Computed values

We ran RPBE//rev-vdW-DF2 on the reaction Ni(CH2CHCH2)(Cp)* → Ni(Cp)* + CH2CHCH2* on Al/Ni-terminated NiAl(110) precovered with 4.3 C2H5 per nm² (cell cross-section 0.94 nm^2) (remark: the layer rearranges into a higher form than its reference, and a lower one may exist; DFT didn't follow the whole path; the reactant is unbound in this method, so this means little) and found that its activation energy from the adsorbed reactant is 2.97 eV.

When diffusion of the pair of substitutional Zr and a vacancy on Si sites along the (211) twin boundary in C11b WSi2 is calculated with r²SCAN (remark: not checked against measurements), the activation energy for migration along [1-20] is 3.93 eV, the activation energy for migration along [21-5] is 3.93 eV and the lowest activation energy for migration along the boundary minus that in the bulk is 2.17 eV.